First-principles data

Crystal, Case, Functional, Remark, Result
a polycrystalline fcc Rh interconnect line with a 1 nm nonconducting liner, "trench twice as deep as wide, 295 K, diffuse walls, grains as long as the conductor is wide", PBEsol + a Boltzmann-Landauer line model, not checked against measurements; some of the line model's inputs missed their lab checks, unit-length resistance of the line at a trench width of 8 nm 1640 Ω/μm; unit-length resistance of the line at a trench width of 10 nm 799 Ω/μm; unit-length resistance of the line at a trench width of 15 nm 240 Ω/μm; unit-length resistance of the line at a trench width of 20 nm 109 Ω/μm; unit-length resistance of the line at a trench width of 50 nm 11.4 Ω/μm; unit-length resistance of the line at a trench width of 12 nm 458 Ω/μm
polycrystalline CsCl-prototype RhAl wire with a 1-nm nonconductive liner, "trench twice as deep as wide, 295 K, diffuse walls, no grain boundaries", PBEsol + a Boltzmann-Landauer line model, not checked against measurements; some of the line model's inputs missed their lab checks, unit-length resistance of the line at a trench width of 12 nm 750 Ω/μm
polycrystalline fcc Ir conductor line with an insulating liner 0.5 nm thick, "trench AR 2, 295 K, non-specular walls, grains one line-width long", PBEsol + spin-orbit coupling + a Boltzmann-Landauer line model, not checked against measurements; some of the line model's inputs missed their lab checks, unit-length resistance of the line at a trench width of 8 nm 1640 Ω/μm; unit-length resistance of the line at a trench width of 10 nm 848 Ω/μm; unit-length resistance of the line at a trench width of 15 nm 273 Ω/μm; unit-length resistance of the line at a trench width of 20 nm 128 Ω/μm; unit-length resistance of the line at a trench width of 50 nm 13.7 Ω/μm
polycrystalline C11b WSi2 interconnect line with a 1 nm nonconducting liner, "trench twice as deep as wide, 295 K, diffuse walls, grain length a third of the conductor's width", PBEsol + a Boltzmann-Landauer line model, not checked against measurements; some of the line model's inputs missed their lab checks; the grain boundaries' resistance may depend on the cell; the grain boundaries' resistance may not be converged; another form of a grain boundary would change it, unit-length resistance of the line at a trench width of 12 nm 24100 Ω/μm
polycrystalline bcc W interconnect line with a 2 nm nonconducting liner, "trench AR 2, 295 K, non-specular walls, grains one line-width long", r²SCAN + a Boltzmann-Landauer line model, not checked against measurements; some of the line model's inputs missed their lab checks, unit-length resistance of the line at a trench width of 10 nm 3690 Ω/μm; unit-length resistance of the line at a trench width of 15 nm 787 Ω/μm; unit-length resistance of the line at a trench width of 20 nm 300 Ω/μm; unit-length resistance of the line at a trench width of 50 nm 21.1 Ω/μm
polycrystalline fcc Ag conductor line with an insulating liner 1 nm thick, "trench twice as deep as wide, 295 K, diffuse walls, no grain boundaries", LAK + a Boltzmann-Landauer line model, not checked against measurements; some of the line model's inputs missed their lab checks, unit-length resistance of the line at a trench width of 12 nm 360 Ω/μm
polycrystalline CsCl-type NiAl interconnect line with no liner, "trench AR 2, 295 K, non-specular walls, grains one line-width long", r²SCAN + a Boltzmann-Landauer line model, not checked against measurements; some of the line model's inputs missed their lab checks; the grain boundaries' resistance may not be converged; the grain boundaries' resistance may depend on the cell, unit-length resistance of the line at a trench width of 8 nm 1740 Ω/μm; unit-length resistance of the line at a trench width of 10 nm 946 Ω/μm; unit-length resistance of the line at a trench width of 15 nm 321 Ω/μm; unit-length resistance of the line at a trench width of 20 nm 152 Ω/μm; unit-length resistance of the line at a trench width of 50 nm 16.1 Ω/μm
polycrystalline fluorite CoSi2 interconnect line with a 1 nm nonconducting liner, "trench twice as deep as wide, 295 K, diffuse walls, grain length three times the conductor's width", PBEsol + a Boltzmann-Landauer line model, "not checked against measurements; some of the line model's inputs missed their lab checks; the grain boundaries' resistance may not be converged; a grain boundary is taken without spin, though a magnetic state lies lower; the grain boundaries' resistance may depend on the cell", unit-length resistance of the line at a trench width of 12 nm 983 Ω/μm